Crystal & System & Functional & Remark & E_diss at 0 K [eV] \\
\hline
gas-phase dissociation RhCp(CO)(CNMe)⁻ → Rh(CO)(CNMe)⁻ + Cp & CNMe: methyl isocyanide & ωB97M-V//ωB97X-D3(BJ) & not checked against measurements & 2.42 \\
removal of one neutral chlorine atom from gaseous RuCl2(CO)⁻ to leave RuCl(CO)⁻ & - & ωB97M-V//ωB97X-D3(BJ) & not checked against measurements & 4.13 \\
the gas-phase dissociation AlCl2(NH2)⁺ → AlCl2⁺ + NH2 & - & ωB97M-V//ωB97X-D3(BJ) & not checked against measurements & 2.46 \\
gas-phase dissociation RhCp(CO)(CNMe)⁻ → RhCp(CO) + CNMe⁻ (as loosely held pieces) & CNMe: methyl isocyanide & ωB97M-V//ωB97X-D3(BJ) & not checked against measurements; a ground state's spin is unsure & 2.49 \\
gas-phase dissociation GeCl2(PMe3)⁻ → GeCl(PMe3)⁻ + Cl & - & ωB97M-V//ωB97X-D3(BJ) & not checked against measurements & 4.11 \\
the gas-phase dissociation RuI(CO)⁻ → Ru(CO)⁻ + I & - & ωB97M-V//ωB97X-D3(BJ) & not checked against measurements; includes a large, rough spin-orbit shift & 4.05 \\
gas-phase dissociation SiF(OMe)⁻ → Si(OMe)⁻ + F & - & ωB97M-V//ωB97X-D3(BJ) & not checked against measurements; the ion is at best metastable & 6.10 \\
gas-phase dissociation WO2(NMe2)2⁻ → WO(NMe2)2 + O⁻ & - & ωB97M-V//ωB97X-D3(BJ) & not checked against measurements & 6.18 \\
gas-phase dissociation MoMeF2⁻ → MoMeF⁻ + F & - & ωB97M-V//ωB97X-D3(BJ) & not checked against measurements; a ground state's spin is unsure & 5.56 \\
the gas-phase dissociation SiCl2BrI⁻ → SiCl2Br + I⁻ & - & ωB97M-V//ωB97X-D3(BJ) & not checked against measurements & 1.43 \\
the gas-phase dissociation BCl2(NSi2H6)⁺ → BCl(NSi2H6)⁺ + Cl & - & ωB97M-V//ωB97X-D3(BJ) & not checked against measurements & 1.55 \\
the gas-phase dissociation AsFBr2⁺ → AsBr2⁺ + F & - & ωB97M-V//ωB97X-D3(BJ) & not checked against measurements & 2.53 \\